Computed values

Formula, Symmetry, Functional, Remark, Highest optical phonon frequency at Γ [cm-1]
Na₂OsSe₄, P6̄2m, SevenNet-l3i5 (machine-learned potential), without LO-TO splitting, 232
Mo₂HfCN₂, P3m1, PET-OMAD-S (machine-learned potential), without LO-TO splitting, 668